GLLB-SC run on MgMoN2 (space group P6_3/mmc, no. 194), +1.5% shear strain between [11-20] and [0001] finished: calculated energy gap = 1.12 eV